r²SCAN run on ZrO2-SiO2-Ta2O5-HfO2 glass (molar ratio 61.5:29.2:4.2:5.2) (remark: a learned potential made the glass) finished: DC dielectric constant = 15.8
r2SCAN with HSE06's shift run on SrO-doped Al2O3 glass (21.4 mol% SrO) (remark: a learned potential made the glass) finished: theoretical Tauc optical gap = 5.44 eV, refractive index (633 nm) = 1.674